Calculated properties

Formula & Symmetry & System & Method & Remark & Result \\
\hline
wurtzite InN & - & -3% (0001) biaxial strain & PBE & - & E$_{strained}$ − E$_{unstrained}$ 23.71 meV atom⁻¹; half-trace of the in-plane stress tensor (compression negative) -7.929 GPa \\
3C-SiC & #216 & under uniaxial strain of +4.5% in the [111] direction, other dimensions fixed & CHGNet 0.3.0 (machine-learned potential) & - & E$_{strained}$ − E$_{unstrained}$ 20.70 meV atom⁻¹; uniaxial stress (+ tensile, − compressive) 14.17 GPa \\
Cu3Au-type Ir$_3$Zr & - & (001) plane strained biaxially by +3%, remaining dimensions unchanged & PET-OMAD-S (machine-learned potential) & - & E$_{strained}$ − E$_{unstrained}$ 47.39 meV atom⁻¹; half-trace of the in-plane stress tensor (compression negative) 15.65 GPa \\
zinc-blende BeS & #216 & +1% uniaxial deformation along [110] & LDA & - & E$_{strained}$ − E$_{unstrained}$ 0.749 meV atom⁻¹; uniaxial stress (+ tensile, − compressive) 1.726 GPa \\
rock-salt LaS & #225 & -1% (001) biaxial strain & PET-OMAD-S (machine-learned potential) & - & E$_{strained}$ − E$_{unstrained}$ 3.578 meV atom⁻¹; half-trace of the in-plane stress tensor (compression negative) -2.178 GPa \\
trigonal AlBPSb & #156 & +1.6% uniaxial deformation along [0001] & MACE-MPA-0 (machine-learned potential) & - & E$_{strained}$ − E$_{unstrained}$ 2.345 meV atom⁻¹; uniaxial stress (+ tensile, − compressive) 2.335 GPa \\
rhombohedral AlInO$_3$ & #160 & +1.2% (0001) biaxial strain & PBE & - & E$_{strained}$ − E$_{unstrained}$ 2.819 meV atom⁻¹; half-trace of the in-plane stress tensor (compression negative) 3.727 GPa \\
rhombohedral Al$_4$C$_3$ & - & +0.5% (0001) biaxial strain & PBE & - & E$_{strained}$ − E$_{unstrained}$ 0.734 meV atom⁻¹; half-trace of the in-plane stress tensor (compression negative) 2.047 GPa \\
cubic CdS & #216 & -1.5% (111) biaxial strain & PET-MAD-S 1.6 (machine-learned potential) & - & E$_{strained}$ − E$_{unstrained}$ 3.162 meV atom⁻¹; half-trace of the in-plane stress tensor (compression negative) -1.365 GPa \\
half-Heusler NiScSb & - & under uniaxial strain of +2.4% in the [001] direction, other dimensions fixed & PBEsol & - & E$_{strained}$ − E$_{unstrained}$ 6.522 meV atom⁻¹; uniaxial stress (+ tensile, − compressive) 4.746 GPa \\
γ-TiAl & P4/mmm & +1% uniaxial strain along [110] & MEAM (force field) & - & E$_{strained}$ − E$_{unstrained}$ 0.525 meV atom⁻¹; uniaxial stress (+ tensile, − compressive) 1.020 GPa \\
zinc-blende ZnSe & F-43m & +2% biaxial strain in the (111) plane & rSCAN & - & E$_{strained}$ − E$_{unstrained}$ 6.825 meV atom⁻¹; half-trace of the in-plane stress tensor (compression negative) 2.595 GPa \\
KTaO3 & Pm-3m & -4.5% uniaxial strain along [001] & r2SCAN & - & E$_{strained}$ − E$_{unstrained}$ 42.06 meV atom⁻¹; uniaxial stress (+ tensile, − compressive) -24.77 GPa \\
cubic Ag & #225 & +1.5% (001) biaxial strain & SCC-DFTB (tight binding) & doubtful: the k-mesh, or the interpolation on it, may be too coarse & E$_{strained}$ − E$_{unstrained}$ -1.087 meV atom⁻¹; half-trace of the in-plane stress tensor (compression negative) -0.117 GPa \\
graphite (C) & #194 & -1% (0001) biaxial strain & optB88-vdW & - & E$_{strained}$ − E$_{unstrained}$ 7.279 meV atom⁻¹; half-trace of the in-plane stress tensor (compression negative) -12.99 GPa \\
cubic Pt & #225 & (001) plane strained biaxially by +2.4%, remaining dimensions unchanged & EAM (force field) & - & E$_{strained}$ − E$_{unstrained}$ 28.95 meV atom⁻¹; half-trace of the in-plane stress tensor (compression negative) 11.74 GPa \\
zinc-blende AlAs & - & under uniaxial strain of -3.6% in the [110] direction, other dimensions fixed & PET-OMAD-S (machine-learned potential) & - & E$_{strained}$ − E$_{unstrained}$ 12.12 meV atom⁻¹; uniaxial stress (+ tensile, − compressive) -4.800 GPa \\
B3 AlP & - & -1% (001) biaxial strain & rSCAN & - & E$_{strained}$ − E$_{unstrained}$ 1.827 meV atom⁻¹; half-trace of the in-plane stress tensor (compression negative) -1.441 GPa \\
tetragonal CaC$_2$ & - & +0.5% uniaxial deformation along [110] & PET-OMAD-S (machine-learned potential) & - & E$_{strained}$ − E$_{unstrained}$ 0.134 meV atom⁻¹; uniaxial stress (+ tensile, − compressive) 0.530 GPa \\
fluorite-type Ga$_2$Pt & #225 & +1% (110) biaxial strain & PET-OMAD-S (machine-learned potential) & - & E$_{strained}$ − E$_{unstrained}$ 1.562 meV atom⁻¹; half-trace of the in-plane stress tensor (compression negative) 1.330 GPa \\
A-type La$_2$O$_3$ & - & under uniaxial strain of -3.6% in the [0001] direction, other dimensions fixed & PBEsol & - & E$_{strained}$ − E$_{unstrained}$ 9.045 meV atom⁻¹; uniaxial stress (+ tensile, − compressive) -5.033 GPa \\
rock-salt PbSe & - & +2.25% (001) biaxial strain & WC & - & E$_{strained}$ − E$_{unstrained}$ 11.91 meV atom⁻¹; half-trace of the in-plane stress tensor (compression negative) 2.908 GPa \\
hcp Mg & P63/mmc & +1.5% biaxial strain in the (10-10) plane & PET-OMAD-S (machine-learned potential) & - & E$_{strained}$ − E$_{unstrained}$ 2.010 meV atom⁻¹; half-trace of the in-plane stress tensor (compression negative) 0.945 GPa \\
zincite (ZnO) & - & -2% uniaxial deformation along [0001] & PET-OMAD-S+D3(BJ) (machine-learned potential) & - & E$_{strained}$ − E$_{unstrained}$ 2.055 meV atom⁻¹; uniaxial stress (+ tensile, − compressive) -2.656 GPa \\